Task: estimate the r2SCAN result for a (100) film of CaIr2GaSi (about 8 Å thick (on the ordered crystal's own axes), with Eu for the outermost Ca).
Answer: magnetic moment per atom 0.7 Bohr magnetons per atom

Q: What does r2SCAN+rVV10 give for the (100) surface plane of monoclinic CsAg₃Se₂ (C2/m) (t_film = 15.2 Å)?
A: The ionization potential (IP) is 3.9 eV.

Q: What does optB88-vdW give for cubic NaCaP (F4̄3m) (remark: doubtful)?
A: The hole effective mass (harmonic mean over directions) is 3.226 m₀.

Task: estimate the HSE06 result for a neutral Hf vacancy (V_Hf) in rhombohedral Hf₃Zr₃TaN₈ (R3̄m) (periodic cell with 30 atoms).
Answer: electronic density of states near the Fermi level (within about 0.4 eV) 0.174 states/eV per atom